Computed values

formula  case  method  mean net Bader charge of Sr [e]  mean net Bader charge of Zr [e]  mean net Bader charge of O [e]
antipolar orthorhombic (Pbca) ZrO2 with Sr on 3.12% of the cation sites and compensating vacancies on 1.56% of the O sites  clamped to the polar phase's (111) plane at 0% biaxial strain, in its own lowest orientation, one quasi-random Zr31SrO63 cell  r2SCAN+rVV10  1.60  2.69  -1.35